We ran scalar-relativistic Hartree-Fock on a single gas-phase pair of neutral P and Cl atoms (lowest electronic state found, head-on collision, by centre-of-mass energy) (remark: not checked against measurements) and found that its distance of closest approach (at 1 eV) is 1.630 Å, its distance of closest approach (at 3 eV) is 1.550 Å, its distance of closest approach (at 10 eV) is 1.395 Å, its distance of closest approach (at 30 eV) is 1.198 Å, its distance of closest approach (at 100 eV) is 0.933 Å and its distance of closest approach (at 300 eV) is 0.654 Å.